First-principles data

Formula & Functional & Remark & Result \\
\hline
amorphous aluminum silicon oxynitride (Si/(Al+Si) = 0.3, N/(N+O) = 0.39) & r2SCAN+rVV10 & a learned potential made the glass; this method failed its lab check; its conductivities tend to be low & AF thermal conductivity at 100 K 0.528 W/mK; AF thermal conductivity at 150 K 0.847 W/mK; AF thermal conductivity at 200 K 1.09 W/mK; AF thermal conductivity at 250 K 1.27 W/mK; AF thermal conductivity at 400 K 1.58 W/mK; AF thermal conductivity at 500 K 1.69 W/mK \\
a-B$_{0.59}$N$_{0.41}$ (mass density 3.486 g cm⁻³) & r2SCAN+rVV10 & a learned potential made the glass; the glass is under strong stress; this method failed its lab check; its conductivities tend to be low & AF thermal conductivity at 600 K 3.87 W/mK \\
a-Hf$_{0.81}$Si$_{0.1}$Zr$_{0.09}$O$_2$ & r2SCAN+rVV10 & a learned potential made the glass; this method failed its lab check; its conductivities tend to be low & AF thermal conductivity at 100 K 0.400 W/mK; AF thermal conductivity at 150 K 0.556 W/mK; AF thermal conductivity at 200 K 0.674 W/mK; AF thermal conductivity at 250 K 0.762 W/mK; AF thermal conductivity at 400 K 0.903 W/mK; AF thermal conductivity at 500 K 0.948 W/mK \\
amorphous Al21Si10Te69 oxide & r2SCAN+rVV10 & a learned potential made the glass; this method failed its lab check; its conductivities tend to be low & AF thermal conductivity at 600 K 0.626 W/mK \\
a-Ge$_{0.24}$Te$_{0.22}$Se$_{0.54}$ & r2SCAN+rVV10 & a learned potential made the glass; this method failed its lab check; its conductivities tend to be low & AF thermal conductivity at 600 K 0.134 W/mK \\
amorphous Hf68Al20Zr12 oxynitride with 28% N & r2SCAN+rVV10 & a learned potential made the glass; this method failed its lab check; its conductivities tend to be low & AF thermal conductivity at 600 K 0.994 W/mK \\
a-Si$_{0.68}$P$_{0.2}$K$_{0.12}$O$_{1.92}$ & r2SCAN+rVV10 & a learned potential made the glass; this method failed its lab check; its conductivities tend to be low & AF thermal conductivity at 100 K 0.382 W/mK; AF thermal conductivity at 150 K 0.512 W/mK; AF thermal conductivity at 200 K 0.603 W/mK; AF thermal conductivity at 250 K 0.670 W/mK; AF thermal conductivity at 400 K 0.791 W/mK; AF thermal conductivity at 500 K 0.837 W/mK \\
a-Si-C-H (41 at.% C and 17 at.% H, balance Si, mass density 1.916 g cm⁻³) & r2SCAN+rVV10 & a learned potential made the glass; this method failed its lab check; its conductivities tend to be low & AF thermal conductivity at 600 K 0.909 W/mK \\
a-In$_{0.85}$Sn$_{0.08}$Al$_{0.07}$O$_{1.54}$ & r2SCAN+rVV10 & a learned potential made the glass; this method failed its lab check; its conductivities tend to be low & AF thermal conductivity at 600 K 0.901 W/mK \\
a-As$_{0.42}$Se$_{0.58}$ & r2SCAN+rVV10 & a learned potential made the glass; this method failed its lab check; its conductivities tend to be low & AF thermal conductivity at 600 K 0.156 W/mK \\
a-In$_{0.2}$Si$_{0.29}$Te$_{0.51}$ & r2SCAN+rVV10 & a learned potential made the glass; this method failed its lab check; its conductivities tend to be low & AF thermal conductivity at 100 K 0.120 W/mK; AF thermal conductivity at 150 K 0.125 W/mK; AF thermal conductivity at 200 K 0.127 W/mK; AF thermal conductivity at 250 K 0.128 W/mK; AF thermal conductivity at 400 K 0.129 W/mK; AF thermal conductivity at 500 K 0.130 W/mK \\
a-Si-H-C (25 at.% H and 8 at.% C, balance Si, mass density 2.216 g cm⁻³) & r2SCAN+rVV10 & a learned potential made the glass; the alloy has partly unmixed; this method failed its lab check; its conductivities tend to be low & AF thermal conductivity at 600 K 0.683 W/mK \\
a-Si$_{0.66}$Mg$_{0.26}$La$_{0.08}$O$_{1.7}$ & r2SCAN+rVV10 & a learned potential made the glass; this method failed its lab check; its conductivities tend to be low & AF thermal conductivity at 100 K 0.422 W/mK; AF thermal conductivity at 150 K 0.595 W/mK; AF thermal conductivity at 200 K 0.716 W/mK; AF thermal conductivity at 250 K 0.802 W/mK; AF thermal conductivity at 400 K 0.950 W/mK; AF thermal conductivity at 500 K 1.00 W/mK \\
a-B$_{0.3}$C$_{0.56}$N$_{0.14}$ (mass density 2.801 g cm⁻³) & r2SCAN+rVV10 & a learned potential made the glass; this method failed its lab check; its conductivities tend to be low & AF thermal conductivity at 600 K 2.96 W/mK \\
amorphous aluminum yttrium silicon oxynitride (Y/(Al+Y+Si) = 0.32, Si/(Al+Y+Si) = 0.3, N/(N+O) = 0.13) & r2SCAN+rVV10 & a learned potential made the glass; this method failed its lab check; its conductivities tend to be low & AF thermal conductivity at 600 K 1.09 W/mK \\
amorphous Ga55In23Zn22 oxide & r2SCAN+rVV10 & a learned potential made the glass; this method failed its lab check; its conductivities tend to be low & AF thermal conductivity at 100 K 0.461 W/mK; AF thermal conductivity at 150 K 0.600 W/mK; AF thermal conductivity at 200 K 0.692 W/mK; AF thermal conductivity at 250 K 0.754 W/mK; AF thermal conductivity at 400 K 0.851 W/mK; AF thermal conductivity at 500 K 0.880 W/mK \\